Simulation summary

Task: estimate the HSE06 hybrid DFT result for a (001) slab of MoIr2 (approximately 11 Å in thickness, {0001}-oriented in the parent hexagonal frame, rhodium in place of the outermost iridium).
Answer: calculated energy band gap 0.00 eV

Task: estimate the HSE06 hybrid DFT result for a neutral vacant O site (Va_O) (5-fold site) in Sr2ScSbO6 (space group #12) (30-atom supercell).
Answer: calculated widest gap in the density of states around E_F 3.943 eV and calculated electronic gap between occupied and empty levels 3.943 eV